Computed values

formula; symmetry; system; functional; remark; result
monoclinic hafnium(IV) oxide; -; substitutional Co impurity at the Hf site (CoHf), spin state with total moment 3 μB for defect charge +2 and 2 μB for defect charge +1, metastable form of the defect at charge +2; HISS; "the same atoms are lower as another defect; the spin is unsure; such values missed their lab check"; vertical emission energy for radiative capture of an electron by the defect in charge state +2 4.47 eV
bcc columbium; -; Si–vacancy pair moving on the Nb sublattice, path: the lowest for long-range travel; PBEsol; "an unconfirmed saddle; this method missed its lab check"; "lowest principal component of the activation elastic dipole tensor, transition state minus the orientation average of the ground state (positive if the crystal expands) 1.6 eV; intermediate principal value of the saddle-point elastic dipole tensor relative to the orientation-averaged ground state (positive = expansive) 3.1 eV; maximum eigenvalue of the elastic dipole difference P_saddle − ⟨Pgs⟩, with ⟨ ⟩ the average over orientations (positive = expansive) 3.1 eV"
H-covered Si(001)-2×1; -; loss peak (mostly the Si-H stretch of SiH bonded to three Si) in the infrared difference spectrum (after less before, reacting groups only, field normal to the surface, 20 cm-1 line width) of the step BH3(g) + H* → BH2* + H2(g) (at a surface Ge atom next to Si), 2.4 nm² cell; r2SCAN+rVV10; the product may have lower forms; harmonic frequency 2157 cm-1
clean Mo(110); -; "bis(ethylcyclopentadienyl)ruthenium adsorbed on a full inhibitor layer of butanethiol (bound by BuSH → C4H9S* + ½ H2; 5.9 per nm²), less one molecule per cell,, surface cell area 1.54 nm²"; optB88-vdW//r2SCAN+rVV10; not checked against measurements; molecular ΔE_ads (negative for binding) -0.87 eV
aqueous H2O2 oxidation of the Si–H bond in the SiGe model cluster SiH2(GeH3)–H; -; microsolvated by 3 additional H2O, c(etchant) = 1 mol/L, oxidation in multiple steps; ωB97M-V/C-PCM//B3LYP-D4; "this method missed its lab check; in ωB97M-V/SMD it lies below a neighboring minimum, so is no barrier from that side"; ΔG(separated reactants → TS1) for Si-O formation with 2 H transfers at 25 °C 109.6 kJ/mol
α-Al2O3; R-3c; Cr on Al's site, charge 0, spin 3/2, about C3 symmetry, nucleus: Al with 6 O at 1.85 to 1.98 Å, 3.53 Å from the atom with the most spin, mean of 3 alike; r2SCAN on HSE06 geometries; the isotropic part lacks core polarization; "²⁷Al isotropic hyperfine coupling constant 2.65 MHz; b(²⁷Al) = (A∥ − A_iso)/2 0.60 MHz"
SiO2 (amorphous, low density); -; one Xe atom, most stable site in a single supercell, center 3.75 Å from the nearest unperturbed host atom, shortest guest–host distance d(Xe–O) = 3.76 Å; PBE0-D3(BJ) on r2SCAN+rVV10 geometries; "not checked against measurements; the glass is a bond-switching model"; gas insertion energy E_ins (w.r.t. the free gas, negative for binding) -0.37 eV
reaction TaFCl3⁺(g) → TaCl3(g) + F⁺(g); -; -; ωB97M-V//ωB97X-D3(BJ); "not checked against measurements; a ground state's spin is unsure; spin-contaminated"; 0 K dissociation energy 15.90 eV
gaseous Ag(CO); -; name: carbonylsilver; ωB97X-D3(BJ); -; Ag–C separation 2.668 angstrom
gaseous B(CO)⁻; -; triplet, anion of: carbonylboron; ωB97X-D3(BJ); -; "Hirshfeld charge on B -0.56 e; net Hirshfeld charge on coordinated CO -0.44 e; Hirshfeld atomic spin population of boron 0.86; Hirshfeld spin population on the carbonyl ligand 1.14"
wurtzite-type GaN with calcium substituted on 8.33% and zirconium on 8.33% of the cation sites; -; (0001) thin film under +2% biaxial strain, one quasirandom Ga40Ca4Zr4N48 supercell, monodomain state; LDA; the same calculation in r2SCAN+rVV10 missed its lab check; out-of-plane d33,f of a substrate-clamped film 6.11 pm/V
O-transfer step from adsorbed WOI2 to the W(110) surface, WOI2* → WI2* + O*; -; -; r2SCAN+rVV10//rev-vdW-DF2; "the same calculation in rev-vdW-DF2 missed its lab check; further bonds break past the saddle"; energy barrier for the surface reaction from the adsorbed initial state 0.66 eV
4H-SiC; P63mc; B on Si's site next to F on C's site, 4H polytype, charge +2, on the Si site with 4 C at 1.88 to 1.89 Å and the C site with 4 Si at 1.88 to 1.90 Å; r2SCAN; such values missed their lab check; "initial-state shift in C 1s core-electron binding energy (ΔCEBE) from its perfect-crystal value, for a single atom 2.1 Å from the defect center 0.82 eV; initial-state C 1s BE shift vs. the perfect crystal (avg. of 2 atoms, 2.2 Å from defect center) 0.88 eV; initial-state Si 2p BE shift vs. the perfect crystal (avg. of 2 atoms, 2.6 Å from defect center) 1.83 eV; initial-state shift in Si 2p core-electron binding energy (ΔCEBE) from its perfect-crystal value, for a single atom 2.8 Å from the defect center 1.72 eV; initial-state shift in C 1s core-electron binding energy (ΔCEBE) from its perfect-crystal value, for a single atom 3.1 Å from the defect center 1.04 eV; C 1s BE(defective) − BE(pristine), initial state only, 2-atom mean for the lower-valued of 2 kinds of site at 3.2 Å from the defect centre 0.95 eV"
InGaZnO4 (amorphous, low density, 4.75 g/cm³); -; "O atom (bonded to 2 In and 1 Ga; 3.80 Å from the defect) at interstitial H (charge -1; as a hydroxyl; nearest metals Zn at 2.3 Å, Ga at 2.3 Å, In at 2.6 Å, In at 2.8 Å and In at 2.8 Å)"; r2SCAN; "not checked against measurements; a learned potential made the glass; it may ionize in a larger cell; metals trap two of the electrons, and in HSE06 such forms are almost never as stable as charge +1; includes a lasting rearrangement of the glass; without the cell's charged background, about 0.2 eV higher per unit of positive charge; with the core hole its sign may differ"; "O 1s BE shift (initial state only) vs. mean O BE of the defect-free film -0.32 eV; defect-induced initial-state shift in the O 1s binding energy of the same atom -0.14 eV"
monoclinic zirconium(IV) oxide; -; defect pair of an O vacancy and a H interstitial defect (V_{O}–H_{i}), charge 0, at a 3-fold site of O, C1 symmetry, local vibrational mode: the highest of 2; r2SCAN; the H fills the vacancy; "harmonic vibrational frequency 1385 cm-1; harmonic vibrational frequency of the deuterated defect (H → D) 987 cm-1"
reaction Ti(N(CH3)2)(NH2)(Cp)* → Ti(HN(CH3)2)Cp(NH)* on N/Ti-terminated TiN(100); -; -; harmonic transition-state theory on rev-vdW-DF2; "this method missed its lab check on barriers; further bonds break past the saddle"; "log10 of the rate constant of the forward reaction in s⁻¹ at 200 °C -4.1; log10 of the rate constant of the forward reaction in s⁻¹ at 300 °C -1.1; log10 of the rate constant of the forward reaction in s⁻¹ at 400 °C 1.1; decadic logarithm of the backward rate coefficient in s⁻¹ at 300 °C 8.3"